Computed values

Crystal, System, Method, Remark, ¹⁷O NMR quadrupolar coupling parameter C_Q [MHz], Asymmetry parameter η of the electric field gradient tensor
amorphous InGaZnO4 of low density (4.75 g/cm³), "O atom (of a hydroxyl; neighbours In at 2.20 Å (which has 4 O), In at 2.25 Å (5 O), In at 2.34 Å (6 O); H at 0.972 Å; 0.97 Å from the defect) at interstitial H (charge +1; as a hydroxyl; nearest metals In at 2.5 Å, In at 2.6 Å, In at 2.7 Å, Zn at 2.9 Å and Ga at 3.2 Å)", r²SCAN, such values missed their lab check; a learned potential made the glass, -6.22, 0.51